VW4Si10(010) slab (Fmmm, #69), 7.8 Å slab | DFT-PBEsol | surface energy 2.7 J/m²
ZrPS(100) slab (P4/nmm, #129), 8.9 Å slab | DFT (LDA) (remark: doubtful: it includes the strain energy of another functional's geometry) | surface energy 1.4 J/m²
LiBa2AgP2(11-20) slab (P-6m2, #187), 8.9 Å slab | rev-vdW-DF2 (remark: doubtful: it includes the strain energy of another functional's geometry) | surface energy 0.8 J/m²
ScPtAl (Pnma), (001) surface, 11.3 Å film | HSE12s+SOC (remark: doubtful: it includes the strain energy of another functional's geometry) | surface energy 1.8 J/m²